First-principles data

tetragonal WPbO$_4$, temperature: 300; derived from AMSET without the carriers' screening of phonons (r2SCAN's bands fitted to HSE06's, with spin-orbit coupling), and from the phonons' Boltzmann equation (r2SCAN+U); maximum n-type thermoelectric figure of merit at 900 K (κ$_L$ scaled from 300 K) 0.51
Ra2CaWO6 (Fm-3m), temperature: 300; derived from AMSET without the carriers' screening of phonons (r2SCAN's bands fitted to HSE06's, with spin-orbit coupling), and from the phonons' Boltzmann equation (r2SCAN+U); maximum n-type thermoelectric figure of merit at 900 K (κ$_L$ scaled from 300 K) 0.32
Cs2VSbO6 (Pnma), temperature: 300; derived from AMSET without the carriers' screening of phonons (r2SCAN's bands fitted to HSE06's, with spin-orbit coupling), and from the phonons' Boltzmann equation (r2SCAN); maximum n-type thermoelectric figure of merit at 900 K (κ$_L$ scaled from 300 K) 0.25
Cd2AsP (P21/c), temperature: 300; derived from AMSET without the carriers' screening of phonons (r2SCAN's bands fitted to HSE06's, with spin-orbit coupling), and from the phonons' Boltzmann equation (r2SCAN+rVV10); maximum n-type thermoelectric figure of merit at 900 K (κ$_L$ scaled from 300 K) 2.93
TaCu$_3$Te$_4$ (P-43m, no. 215), temperature: 300; derived from AMSET without the carriers' screening of phonons (r2SCAN's bands fitted to HSE06's, with spin-orbit coupling), and from the phonons' Boltzmann equation (r2SCAN+rVV10); maximum n-type thermoelectric figure of merit at 900 K (κ$_L$ scaled from 300 K) 1.62
La2GeI2 (R-3m), temperature: 300; derived from AMSET without the carriers' screening of phonons (r2SCAN's bands fitted to HSE06's, with spin-orbit coupling), and from the phonons' Boltzmann equation (r2SCAN+D4); maximum n-type thermoelectric figure of merit at 900 K (κ$_L$ scaled from 300 K) 1.13
Pb2TeSe (R-3m), temperature: 300; derived from AMSET without the carriers' screening of phonons (r2SCAN's bands fitted to HSE06's, with spin-orbit coupling), and from the phonons' Boltzmann equation (r2SCAN+rVV10); maximum n-type thermoelectric figure of merit at 900 K (κ$_L$ scaled from 300 K) 0.84
MgCd3Te8 (R-3), temperature: 300; derived from AMSET without the carriers' screening of phonons (r2SCAN's bands fitted to HSE06's, with spin-orbit coupling), and from the phonons' Boltzmann equation (r2SCAN+rVV10); maximum n-type thermoelectric figure of merit at 900 K (κ$_L$ scaled from 300 K) 1.76
BiTlS$_4$ (Ibca, no. 73), temperature: 300; derived from AMSET without the carriers' screening of phonons (r2SCAN's bands fitted to HSE06's, with spin-orbit coupling), and from the phonons' Boltzmann equation (r2SCAN+rVV10); maximum n-type thermoelectric figure of merit at 900 K (κ$_L$ scaled from 300 K) 1.18
Sn$_4$Ag$_3$SiP$_6$ (I-42m, no. 121), temperature: 900, bands: hse06, carriers: electrons, doping: 19; derived from AMSET without the carriers' screening of phonons (r2SCAN's bands fitted to HSE06's, with spin-orbit coupling), and from the phonons' Boltzmann equation (r2SCAN); maximum n-type thermoelectric figure of merit at 900 K (κ$_L$ scaled from 300 K) 2.32
Cu4CdZnO8 (P2/c); derived from AMSET without the carriers' screening of phonons (r2SCAN's bands fitted to HSE06's, with spin-orbit coupling), and from the phonons' Boltzmann equation (r2SCAN); maximum n-type thermoelectric figure of merit at 900 K (κ$_L$ scaled from 300 K) 0.43
AgCuSc2Te4 (R3m), temperature: 900, bands: hse06, carriers: electrons, doping: 19; derived from AMSET without the carriers' screening of phonons (r2SCAN's bands fitted to HSE06's, with spin-orbit coupling), and from the phonons' Boltzmann equation (r2SCAN); maximum n-type thermoelectric figure of merit at 900 K (κ$_L$ scaled from 300 K) 2.12